First-principles data

Compound, Space group, System, Theory, Remark, net magnetic moment μ [μ_B/atom]
Mo3VS8, P-6m2, at 4.5 GPa, rev-vdW-DF2, -, 0.04
RuCuC5N6O, I4mm, -, PBEsol, -, 0.07
Ca3Mn2N4, C2/m, spins alternating (010) planes, PBEsol, -, 0.00
BaZnMnO4, Fmm2, -, PBEsol, doubtful: it relaxed to a cell whose proportions differ from the given one's by over 8%, 0.00
BaLa2MnS5, I4/mcm, spins alternating (101) planes, HSE06, -, 0.00
CrTi2HfC2N2, Cm, Cm order with 42% unlike pairs, MS1, -, 0.28
Ni4Au3, I4/mmm, -, LDA, -, 0.26
Mn2Ru5RhGa4, Cm, +2% biaxial strain in the (010) plane, PBEsol, not the ground state, 0.43